Calculated properties

| crystal | symmetry | system | functional | surface energy [J/m2] |
|---|---|---|---|---|
| trigonal Li5Ni2Si2 (0001) surface | P-3m1 | - | DFT (r2SCAN) | 0.43 |
| hexagonal SrNiH3 (10-11) surface | P6_3/mmc | no spin | DFT (r2SCAN) | 0.80 |